According to r2SCAN + spin-orbit coupling, Al2AsP (space group #115) has a Seebeck coefficient at zero doping and T = 900 K of -253 μV/K.
According to r2SCAN + spin-orbit coupling, SrCuScSe3 (space group P21/m) (remark: The undoped crystal's own electrons and holes change the coefficient by 10 μV/K or more up to 10¹⁸ per cm³ at 600 K and up to 10¹⁹ at 900 K, and the second set's often at heavier doping and lower temperature too. Those values, of which some even have their sign reversed, hang on the gap, and on giving electrons and holes the same relaxation time. r2SCAN usually makes a gap too narrow. HSE06 gives these bands a gap of 1.27 eV) has a Seebeck coefficient at zero doping and T = 300 K of -233 μV/K, a Seebeck coefficient at zero doping and T = 600 K of -153 μV/K and a Seebeck coefficient at zero doping and T = 900 K of -121 μV/K.
According to HSE06 + spin-orbit coupling, BiAsSe3 (space group P21/m) has a Seebeck coefficient at zero doping and T = 600 K of -175 μV/K and a Seebeck coefficient at zero doping and T = 900 K of -82 μV/K.
According to r2SCAN + spin-orbit coupling, HgMgTe2 (space group #122) has an a-axis Seebeck coefficient αa (undoped, T = 600 K) of -584 μV/K, an a-axis Seebeck coefficient αa (undoped, T = 900 K) of -380 μV/K, a c-axis Seebeck coefficient αc (undoped, T = 600 K) of -553 μV/K and a c-axis Seebeck coefficient αc (undoped, T = 900 K) of -343 μV/K.